Computed values

DFT-r2SCAN predicts that Pd$_2$Sr$_2$Ba in P4/mbm, no. 127 has an electronic DOS at the Fermi energy of 0.25 per eV per atom. DFT-r2SCAN predicts that Au$_2$CuMn in I4/mmm, no. 139 has an electronic DOS at the Fermi energy of 0.31 per eV per atom. DFT-r2SCAN gives Mo2AsS2 in P21/m an electronic DOS at the Fermi energy of 0.32 per eV per atom. DFT-r2SCAN predicts that V2CrRu in Fm-3m has an electronic DOS at the Fermi energy of 0.54 per eV per atom. DFT-r2SCAN predicts that Ru$_2$Ca$_3$Ge$_4$ in C2/m, no. 12 has an electronic DOS at the Fermi energy of 0.43 per eV per atom. DFT-r2SCAN predicts that HfScSe$_3$ in C2/m, no. 12 has an electronic DOS at the Fermi energy of 0.35 per eV per atom. DFT-r2SCAN gives La8RhPt5 in I-4 an electronic DOS at the Fermi energy of 1.05 per eV per atom. DFT-r2SCAN predicts that AlPtCoSc in F$\bar{4}$3m, no. 216 has an electronic DOS at the Fermi energy of 0.28 per eV per atom. DFT-r2SCAN predicts that La3Pd2Pt in Cmmm has an electronic DOS at the Fermi energy of 0.76 per eV per atom. DFT-r2SCAN gives SnZnAg$_2$ in P4/mmm, no. 123 an electronic DOS at the Fermi energy of 0.32 per eV per atom. DFT-r2SCAN gives CoZrSc$_4$ in C2/m, no. 12 an electronic DOS at the Fermi energy of 0.88 per eV per atom. r2SCAN+rVV10 predicts that Bi$_6$PdRh in C2/m, no. 12 has an electronic DOS at the Fermi energy of 0.41 per eV per atom. DFT-r2SCAN gives ScTaRu2 in Fm-3m an electronic DOS at the Fermi energy of 0.099 per eV per atom. DFT-r2SCAN predicts that Ga$_4$RuLa in Pmma, no. 51 has an electronic DOS at the Fermi energy of 0.38 per eV per atom. DFT-r2SCAN predicts that Mo$_3$Y$_2$Ge$_4$ in Pnma, no. 62 has an electronic DOS at the Fermi energy of 0.30 per eV per atom. DFT-r2SCAN gives CaAgZn2Ga2 in P-3m1 an electronic DOS at the Fermi energy of 0.32 per eV per atom. DFT-r2SCAN predicts that CoFe$_5$Sc$_2$B$_2$ in P4/mbm, no. 127 has an electronic DOS at the Fermi energy of 0.69 per eV per atom. DFT-r2SCAN predicts that Co$_5$Si$_2$B in I4/mcm, no. 140 has an electronic DOS at the Fermi energy of 0.46 per eV per atom. DFT-r2SCAN predicts that Au$_4$LaSb in F$\bar{4}$3m, no. 216 has an electronic DOS at the Fermi energy of 0.17 per eV per atom. r2SCAN+rVV10 predicts that Y$_8$SiTe$_4$S$_3$ in R$\bar{3}$m, no. 166 has an electronic DOS at the Fermi energy of 0.40 per eV per atom. DFT-r2SCAN gives Ga$_6$Pd in Cmcm, no. 63 an electronic DOS at the Fermi energy of 0.29 per eV per atom. r2SCAN+rVV10 predicts that TlCrGeTe3 in P21/m has an electronic DOS at the Fermi energy of 0.050 per eV per atom. DFT-r2SCAN gives AlZn$_4$Y$_5$ in P4/mmm, no. 123 an electronic DOS at the Fermi energy of 0.78 per eV per atom. DFT-r2SCAN gives ScPdZn in Cmcm an electronic DOS at the Fermi energy of 0.53 per eV per atom. DFT-r2SCAN gives Al$_6$PdRh$_5$ in Immm, no. 71 an electronic DOS at the Fermi energy of 0.46 per eV per atom. DFT-r2SCAN predicts that Cu$_4$Sr$_2$Ge$_3$Sb in P$\bar{4}$m2, no. 115 has an electronic DOS at the Fermi energy of 0.39 per eV per atom. DFT-r2SCAN gives Fe5Co2 in C2/m an electronic DOS at the Fermi energy of 0.39 per eV per atom. DFT-r2SCAN gives Ir$_2$YGe$_2$ in I4/mmm, no. 139 an electronic DOS at the Fermi energy of 0.34 per eV per atom. DFT-r2SCAN gives EuZn2Si2 in I4/mmm an electronic DOS at the Fermi energy of 0.21 per eV per atom. r2SCAN+U predicts that Fe$_2$Ho$_2$O$_7$ in Fd$\bar{3}$m, no. 227 has an electronic DOS at the Fermi energy of 0.17 per eV per atom. DFT-r2SCAN predicts that Mg3Pd13 in Amm2 has an electronic DOS at the Fermi energy of 0.87 per eV per atom. DFT-r2SCAN predicts that Zn$_3$La$_4$ in R$\bar{3}$m, no. 166 has an electronic DOS at the Fermi energy of 1.17 per eV per atom.